With rev-vdW-DF2, we obtain for Ti(HBr)NBr(ads) → TiNBr(ads) + HBr(ads) on mixed-terminated (N/Ti) TiN(100) (remark: freeing the products takes more than this barrier; a reactant or product has no intact minimum) a titanium-bromine distance in the activated complex (bond being broken) of 3.42 angstrom, a rigid-slab imaginary frequency at the first-order saddle point, given as a positive number of 24 cm-1, a transition-state net Bader charge of the adsorbate of -0.53 e and a zero-point energy correction to the forward activation energy of 0.02 eV.